Simulation summary

r2SCAN ΔSCF on r2SCAN+rVV10 geometries gives a surface Co atom (bonded to 9 Co, and to N of the adsorbate; 0.3 Å above the adsorbate-free surface's top heavy atom) beside intact adsorbed NEt3 on clean Co(0001) (coverage 1.19 × 10¹⁴ cm⁻²) (remark: its lab check passed, but had no case like this; its calibration, in a metal, may not carry over; about the mean of a spin-split line) a Co 2p3/2 core-level binding energy relative to E_F (calibrated against one experimental peak) of 778.26 eV.

HSE06 ΔSCF on r2SCAN+rVV10 geometries gives a Co atom (bonded to 7 C, and to Si of the surface) of intact adsorbed CoCp(CO)2 on dried amorphous SiO2, with strained, exposed Si and 1.4 free OH per nm² (coverage 0.69 per nm²) (remark: its lab check passed, but had no case like this; one small patch, and a learned potential made the glass; the surface is metastable, as it has a lower form; its calibration, in a metal, may not carry over; at best metastable, as a reacted form is lower; less sure for a transition metal in a compound) a Co 2p3/2 core ionization energy (relative to the vacuum level of the surface with no adsorbate, calibrated using one experimental peak) of 787.65 eV.